{"compound": "C", "space_group": "Fd-3m, No. 227", "system": "substitutional Ag (AgC), charge -1, spin 1, about C3v symmetry, nucleus: C with 4 C at 1.47 to 1.56 Å, 2.64 Å from the atom with the most spin, mean of 3 alike", "method": "r2SCAN on HSE06 geometries", "remark": "in a test radical the isotropic part was over 25% off the all-electron value", "isotropic ¹³C hyperfine coupling constant [MHz]": -8.69, "¹³C anisotropic hyperfine parameter b (A∥ = a + 2b) [MHz]": 0.43}
{"compound": "4H-SiC", "system": "Ag incorporated on the Si sublattice (AgSi), 4H polytype, charge +1, spin 1, on the hexagonal site of Si, about C1 symmetry, nucleus: C with 3 Si at 1.85 to 1.86 Å and 1 Ag at 2.15 Å, with the most spin, mean of 2 alike", "method": "DD-PBE0 on HSE06 geometries", "isotropic ¹³C hyperfine coupling constant [MHz]": 19.2, "¹³C anisotropic hyperfine parameter b (A∥ = a + 2b) [MHz]": 19.4, "N↑ − N↓ in the atom's Voronoi cell [electrons]": 0.423}